{"compound": "InAlP2", "space_group": "P-4m2", "system": "Zn on Al's site", "method": "HSE", "distance between Zn and its nearest neighbor P in the 0 charge state [Å]": 2.38, "off-center distance of the Zn dopant, charge state 0 [Å]": 0.02, "distance between Zn and its nearest neighbor P in the -1 charge state [Å]": 2.40, "off-center distance of the Zn dopant, charge state -1 [Å]": 0.01}